Calculated properties

Crystal; System; Functional; Remark; Result
reaction Ru(cod)(CO)3* → Ru(cod)(CO)2* + CO* on Ru(0001) precovered with 7.5 CO per nm²; 1.59 nm² cell, cod: 1,5-cyclooctadiene; harmonic transition-state theory on r²SCAN+rVV10//rev-vdW-DF2; "the same calculation in rev-vdW-DF2 missed its lab check on clean surfaces' barriers; a ligand is bound by another atom than usual; may be too fast, as any rise to the separated fragments isn't counted"; "log10(kf/s⁻¹) at 200 °C 11.9; log10(kf/s⁻¹) at 300 °C 12.1; log10(kf/s⁻¹) at 400 °C 12.2"
surface reaction H2O2* → OOH* + H* over Rh(111) in the presence of 1.9 adsorbed acac groups per nm²; 1.57 nm² cell, acac: acetylacetonate; harmonic transition-state theory on rev-vdW-DF2; "this method missed its lab check on clean surfaces' barriers; an adsorbed state may be short-lived; only an estimate, as no saddle converged; may be too fast, as any rise to the separated fragments isn't counted; a reactant or product has no intact minimum; further bonds break past the saddle"; "log10(kf/s⁻¹) at 200 °C 9.2; log10(kf/s⁻¹) at 300 °C 9.9; log10(kf/s⁻¹) at 400 °C 10.4"
CH3CH2I* dissociation to C2H5* + I* on CH2CHCH2/Mo(110) with 2.7 CH2CHCH2 species/nm²; supercell area of 1.12 nm²; harmonic transition-state theory on r²SCAN+rVV10//rev-vdW-DF2; the same calculation in rev-vdW-DF2 missed its lab check on clean surfaces' barriers; "log10(kf/s⁻¹) at 200 °C 11.5; log10(kf/s⁻¹) at 300 °C 11.7; log10(kf/s⁻¹) at 400 °C 11.9; log10(k_rev/s⁻¹) at 300 °C, per site at unit coverages -7.3"
reaction Co(acac)2* → Co(CH3C(O)CC(CH3)O)(acac)* + H* on Co/Si-terminated CoSi2(110); acac: acetylacetonate; harmonic transition-state theory on rev-vdW-DF2; this method missed its lab check on barriers; "log10(kf/s⁻¹) at 200 °C 2.1; log10(kf/s⁻¹) at 300 °C 4.2; log10(kf/s⁻¹) at 400 °C 5.6; log10(k_rev/s⁻¹) at 300 °C, per site at unit coverages 7.3; log10 γ at 300 °C, γ = reaction probability per gas-surface collision 0.0"
the reaction CH3CH2CH2* → CH3CH2CH* + H* on Ir(100); -; harmonic transition-state theory on optB88-vdW//rev-vdW-DF2; the same calculation in rev-vdW-DF2 missed its lab check on barriers; "log10(kf/s⁻¹) at 200 °C 11.9; log10(kf/s⁻¹) at 300 °C 12.1; log10(kf/s⁻¹) at 400 °C 12.2; log10(k_rev/s⁻¹) at 300 °C, per site at unit coverages 7.6"